First-principles data

cubic ordered CdTe0.75Se0.25 (space group P-43m), neutral cadmium interstitial (Cd_i), supercell size: 32 atoms
functional: hybrid DFT (HSE06)
remark: doubtful
net spin moment of the cell: 0.000 μB

rhombohedral ordered Rb0.5K0.5Br0.5I0.5 (space group R3m), tellurium dopant on a bromine site (Te_Br), 1 in every 7 substituted
functional: DFT (LDA)
net spin moment of the cell: 1 μB
largest spin moment on one atom: 0.398 μB

tetragonal ordered Hf0.5Zr0.5O2 (space group P-4m2), bismuth dopant on a zirconium site (Bi_Zr), 1 in every 4 substituted
functional: revPBE
net spin moment of the cell: 1 μB
largest spin moment on one atom: 0.167 μB

tetragonal ordered Ba0.5Sr0.5Hf0.5Zr0.5O3 (space group P4/mmm), lanthanum dopant on a zirconium site (La_Zr), 1 in every 4 substituted
functional: DFT (PBE)
remark: doubtful: the moment doesn't fit the electron count, so bands are partly filled on this k-mesh
net spin moment of the cell: 0.569 μB
largest spin moment on one atom: 0.097 μB